Task: estimate the HSE06 ΔSCF on r2SCAN+rVV10 geometries result for a surface Zn atom (bonded to 3 O, and to Cl of the adsorbate; 1.6 Å below the adsorbate-free surface's top heavy atom) beside intact adsorbed TaCl5 on bare amorphous InGaZnO4 (coverage 0.86 per nm²) (remark: its lab check passed, but had no case like this; one small patch, and a learned potential made the glass; partly dissociated, with a bond stretched by over 18%; its calibration, in a metal, may not carry over; a bond of the surface opens).
Answer: Zn 2p3/2 core ionization energy (relative to the vacuum level of the surface with no adsorbate, calibrated using one experimental peak) 1027.52 eV

Task: estimate the r2SCAN ΔSCF on r2SCAN+rVV10 geometries result for a surface Zn atom (bonded to 5 O; 1.2 Å below the adsorbate-free surface's top heavy atom; one of 2 alike) beside reacted H2S (split into SH (on Zn) and H (on O)) on hydroxylated w-ZnO(0001) with a bridging OH coverage of 5.6 nm⁻² (coverage = 0.92/nm2) (remark: its lab check passed, but had no case like this; the slab has an unscreened polarization field; the slab's own field lowers the top's lines by roughly 0.2 eV against the substrate's; its calibration, in a metal, may not carry over; other products may be lower).
Answer: Zn 2p3/2 core ionization energy (relative to the vacuum level of the surface with no adsorbate, calibrated using one experimental peak) 1024.29 eV

Q: What does r2SCAN ΔSCF on r2SCAN+rVV10 geometries give for a surface Zn atom (bonded to 4 S; 2.0 Å below the surface's top heavy atom; one of 6 alike) of zinc-blende ZnS(110), with one H2S for each top Zn, a third of them split into SH and H (remark: its lab check passed, but had no case like this; the surface is metastable, as it has a lower form; its calibration, in a metal, may not carry over)?
A: The Zn 2p3/2 core ionization energy (vacuum-level reference, calibrated using one measured peak) is 1026.65 eV.

Q: What does RPBE ΔSCF on r2SCAN+rVV10 geometries give for a Zn atom (bonded to 2 C, and to 2 Al of the surface) of intact adsorbed ZnMe2 on bare NiAl(110) (coverage 1.08 per nm²) (remark: its lab check passed, but had no case like this; its calibration, in a metal, may not carry over; at best metastable, as a reacted form is lower)?
A: The Zn 2p3/2 binding energy (referenced to the Fermi level, calibrated to one measured line) is 1021.22 eV.

Q: What does PBEsol ΔSCF on r2SCAN+rVV10 geometries give for a Zn atom (bonded to 4 O) of gaseous bis(acetylacetonato)zinc (Zn(acac)2) (free molecule) (remark: its lab check passed, but lacked some of these elements; its calibration, in a metal, may not carry over)?
A: The Zn 2p3/2 core ionization energy (vacuum-level reference, calibrated using one measured peak) is 1027.05 eV.

Task: estimate the r2SCAN ΔSCF on r2SCAN+rVV10 geometries result for a Zn atom (bonded to 2 C, and to 2 Si and 2 Ti of the surface) of intact adsorbed ZnEt2 on bare C54-phase TiSi2(001) (coverage = 0.64/nm2) (remark: its lab check passed, but had no case like this; the thin slab distorts; the surface is metastable, as it has a lower form; its calibration, in a metal, may not carry over).
Answer: Zn 2p3/2 binding energy (referenced to the Fermi level, calibrated to one measured line) 1021.48 eV

Task: estimate the PBEsol ΔSCF on HSE06 geometries result for the mean line of the regular Zn atoms inside the amorphous InGaZn4O7 in a stack of a-Al2O3/a-InGaZn4O7 stack (remark: one small model of the interface).
Answer: Zn 2p3/2 core level to amorphous InGaZn4O7 VBM energy separation (calibrated to one measured peak) 1019.96 eV

Q: What does r2SCAN ΔSCF on r2SCAN+rVV10 geometries give for a Zn atom (in C2H5Zn; bonded to C, and to 3 W of the surface) of reacted ZnEt2 (split into C2H5Zn (on W) and C2H5 (on W)) on W(110) (clean surface) (coverage = 0.88/nm2) (remark: its lab check passed, but had no case like this; its calibration, in a metal, may not carry over; other products may be lower)?
A: The Zn 2p3/2 binding energy (referenced to the Fermi level, calibrated to one measured line) is 1020.95 eV.

Q: What does RPBE ΔSCF on r2SCAN+rVV10 geometries give for a Zn atom (in C2H5Zn; bonded to C, and to 3 Ru of the surface) of the adsorbed product of the step ZnEt2 → ZnEt* + Et* on bare Ru(0001) (coverage 0.99 per nm²) (remark: its lab check passed, but had no case like this; its calibration, in a metal, may not carry over; the product may have lower forms)?
A: The Zn 2p3/2 binding energy (referenced to the Fermi level, calibrated to one measured line) is 1020.87 eV.

Task: estimate the PBEsol ΔSCF on r2SCAN+rVV10 geometries result for a Zn atom (in CH3Zn; bonded to C, and to Si of the surface) of reacted ZnMe2 (split into CH3Zn (on Si) and CH3 (on Si)) on bare Si(100), with buckled dimers (p(2×2)) (coverage 0.85 per nm²) (remark: its lab check passed, but had no case like this; its calibration, in a metal, may not carry over; other products may be lower).
Answer: Zn 2p3/2 core ionization energy (relative to the vacuum level of the surface with no adsorbate, calibrated using one experimental peak) 1027.25 eV

Q: What does r2SCAN ΔSCF on HSE06 geometries give for the mean line of the regular Zn atoms inside the amorphous InGa3Zn2O8 in a stack of a-Al2O3/a-InGa3Zn2O8 stack (remark: one small model of the interface)?
A: The Zn 2p3/2 core level to amorphous InGa3Zn2O8 VBM energy separation (calibrated to one measured peak) is 1019.85 eV.

Q: What does r2SCAN ΔSCF on r2SCAN+rVV10 geometries give for a Zn atom (in Cl3HfOZn; bonded to O, and to O of the surface) of the adsorbed product of the step Zn-O-H* + HfCl4 → Zn-O-HfCl3* + HCl (earlier: ZnMe2 binds at O-H and loses Me as CH4, then H2O replaces the grafted group's Me with OH, releasing CH4) on α-cristobalite SiO2(101) slab with single (Q3) silanols at a coverage of 4.9 nm⁻² (coverage = 0.61/nm2) (remark: its lab check passed, but had no case like this; its calibration, in a metal, may not carry over; the product may have lower forms)?
A: The Zn 2p3/2 core ionization energy (relative to the vacuum level of the surface with no adsorbate, calibrated using one experimental peak) is 1028.24 eV.